Calculated properties

| formula | symmetry | system | functional | nearest-neighbor distance of V in bulk, q = +1 [Å] | Löwdin atomic charge on V in the bulk (q = +1) [e] |
|---|---|---|---|---|---|
| CSi | #216 | vanadium on the silicon sublattice at the C-core 30° Shockley partial dislocation, Burgers vector 1/6⟨112⟩, line along ⟨110⟩, glide plane (111), core structure: glide set, with its core atoms paired along the line, one defect per 12.3 Å of line | r2SCAN | 1.92 | 1.18 |